Simulation summary

At the r²SCAN level, A-site-ordered perovskite Sn4Cu3SrO12 shows a spin splitting between the valence band edges of 0.46 eV and an energy of the other spin channel's band edge above the conduction band minimum of 0.06 eV.

At the r²SCAN level, RbK2GdAs2O8 [P-3m1, no. 164] shows a spin splitting between the valence band edges of 0.07 eV and an energy of the other spin channel's band edge above the conduction band minimum of 0.10 eV.

According to r²SCAN, LaSr2F8 [Immm, no. 71] has a spin splitting between the valence band edges of 0.10 eV and an energy of the other spin channel's band edge above the conduction band minimum of 5.61 eV.

At the r2SCAN+U level, PuNaRb2OF5 [I4mm, no. 107] shows a spin splitting between the valence band edges of 1.29 eV and an energy of the other spin channel's band edge above the conduction band minimum of 1.32 eV.

According to r2SCAN+rVV10, Gd(NO3)3·6H2O [P-1] has a spin splitting between the valence band edges of 0.08 eV and an energy of the other spin channel's band edge above the conduction band minimum of 0.01 eV.

At the r²SCAN level, Fe7Se8 [P3121, no. 152] shows a spin splitting between the valence band edges of 0.00 eV and an energy of the other spin channel's band edge above the conduction band minimum of 0.13 eV.

At the r2SCAN+U level, CrZnNaF6 [P-31c, no. 163] shows a spin splitting between the valence band edges of 1.41 eV and an energy of the other spin channel's band edge above the conduction band minimum of 0.67 eV.

At the r2SCAN+U level, CaFePoO6 [P-31c] shows a spin splitting between the valence band edges of 0.64 eV and an energy of the other spin channel's band edge above the conduction band minimum of 0.33 eV.

According to r²SCAN, EuHP4O12 [P-1, no. 2] has a spin splitting between the valence band edges of 0.34 eV and an energy of the other spin channel's band edge above the conduction band minimum of 3.80 eV.

At the r²SCAN level, NaTl2GdF6 [I4/m] shows a spin splitting between the valence band edges of 0.01 eV and an energy of the other spin channel's band edge above the conduction band minimum of 0.04 eV.

According to r²SCAN, LiEuP4O12 [C2/c] has a spin splitting between the valence band edges of 0.25 eV and an energy of the other spin channel's band edge above the conduction band minimum of 3.77 eV.

According to r2SCAN+U, RbWO8P2 [P21/c, no. 14] has a spin splitting between the valence band edges of 1.91 eV and an energy of the other spin channel's band edge above the conduction band minimum of 0.44 eV.

At the r2SCAN+rVV10 level, C12H12CuN8 [P-1, no. 2] shows a spin splitting between the valence band edges of 0.00 eV and an energy of the other spin channel's band edge above the conduction band minimum of 0.34 eV.

At the r2SCAN+rVV10 level, BaGa2UCl8 [Pmmm] shows a spin splitting between the valence band edges of 0.25 eV and an energy of the other spin channel's band edge above the conduction band minimum of 0.96 eV.

According to r2SCAN+U, MoSrKF6 [P-31c, no. 163] has a spin splitting between the valence band edges of 3.08 eV and an energy of the other spin channel's band edge above the conduction band minimum of 0.16 eV.

According to r2SCAN+rVV10, Hg2CeCsBr8 [P-1, no. 2] has a spin splitting between the valence band edges of 1.59 eV and an energy of the other spin channel's band edge above the conduction band minimum of 0.01 eV.

According to r²SCAN, CrPaSe4 [C2/c] has a spin splitting between the valence band edges of 0.32 eV and an energy of the other spin channel's band edge above the conduction band minimum of 0.44 eV.

At the r2SCAN+rVV10 level, UPCl10 [P-1, no. 2] shows a spin splitting between the valence band edges of 1.13 eV and an energy of the other spin channel's band edge above the conduction band minimum of 0.29 eV.

According to r²SCAN, YbSrF5 [C2/c, no. 15] has a spin splitting between the valence band edges of 1.00 eV and an energy of the other spin channel's band edge above the conduction band minimum of 5.38 eV.

According to r2SCAN+U, AlNiMg30O32 [P4/mmm, no. 123] has a spin splitting between the valence band edges of 1.00 eV and an energy of the other spin channel's band edge above the conduction band minimum of 0.03 eV.

According to r2SCAN+U, CoMnFeP3O12 [Pm, no. 6] has a spin splitting between the valence band edges of 0.02 eV and an energy of the other spin channel's band edge above the conduction band minimum of 0.13 eV.

At the r2SCAN+U level, CuLi6B4O10 [P1, no. 1] shows a spin splitting between the valence band edges of 0.41 eV and an energy of the other spin channel's band edge above the conduction band minimum of 2.55 eV.

At the r2SCAN+U level, UMgKBr6 [P-31c, no. 163] shows a spin splitting between the valence band edges of 2.41 eV and an energy of the other spin channel's band edge above the conduction band minimum of 0.29 eV.

At the r2SCAN+U level, FeCoF6 [P-1, no. 2] shows a spin splitting between the valence band edges of 0.41 eV and an energy of the other spin channel's band edge above the conduction band minimum of 1.48 eV.